First-principles data

We ran HSE06-D3(BJ)//r2SCAN+rVV10 on the reaction ZrH2* + F* + SiH4(g) → ZrH3* + SiH3F(g) at the added Zr atom (originally bonded to 6 F) on β-ZrF$_4$(100) carrying one extra ZrF$_4$ formula unit (1.54 nm^2 surface supercell) (remark: not checked against measurements) and found that its reaction energy of the ligand's uptake is 0.80 eV.